Computed values

* Y2Ge [Imma]: r2SCAN (remark: the magnetic order is undecided) largest atomic moment 0.06 μB, magnetisation 0.00 T, size of the spin polarisation at Fermi level 11 %, lead of parallel spins over the best other order 0.0 meV per magnetic atom
* monoclinic NiSe [#12]: r2SCAN+rVV10 largest atomic moment 0.72 μB, magnetisation 0.00 T, size of the spin polarisation at Fermi level 0.00 %, lead of parallel spins over the best other order -9.2 meV per magnetic atom
* monoclinic Sr₃Tm₂Si₅ [#11]: r2SCAN (remark: 4f moments left out; the magnetic order is undecided) largest atomic moment 0.05 μB, magnetisation 0.01 T, size of the spin polarisation at Fermi level 2 %
* tetragonal Zr₂Fe₅SnB₂ [#127]: r2SCAN largest atomic moment 2.24 μB, magnetisation 0.00 T, size of the spin polarisation at Fermi level 0.00 %, lead of parallel spins over the best other order -61 meV per magnetic atom
* CrRuO5 [P1]: r2SCAN+rVV10 largest atomic moment 0.88 μB, magnetisation 0.00 T, lead of parallel spins over the best other order -11 meV per magnetic atom
* triclinic Y₂TaTe₅ [#2]: r2SCAN+rVV10 (remark: the magnetic order is undecided) largest atomic moment 0.39 μB, magnetisation 0.01 T, size of the spin polarisation at Fermi level 10 %
* triclinic GaReI₆ [#2]: r2SCAN+rVV10 largest atomic moment 0.50 μB, magnetisation 0.00 T, lead of parallel spins over the best other order -56 meV per magnetic atom
* monoclinic Ti₂MoTe₄ [#12]: r2SCAN largest atomic moment 1.66 μB, magnetisation 0.00 T, size of the spin polarisation at Fermi level 100 %, lead of parallel spins over the best other order -27 meV per magnetic atom